Calculated properties

rev-vdW-DF2 run on SiHBr on a ScSi(010) surface terminated by both Sc and Si atoms (indexed with c < a < b) (remark: some starts fell apart, so it may be short-lived) finished: shortest Si(adsorbate)–Si(surface) bond length = 2.48 angstrom, minimum bond length from adsorbed-species silicon to surface scandium = 2.88 angstrom, Si–H bond length in the adsorbate = 1.61 angstrom, Si–Br bond length in the adsorbate = 2.39 angstrom